{"formula": "K4In4As3P", "sg": "P1", "xc": "BEEF-vdW", "remark": "doubtful: it includes the strain energy of another functional's geometry", "excess enthalpy over a mechanical mixture of C2/m KInP and C2/m KInAs [meV/atom]": 1.605}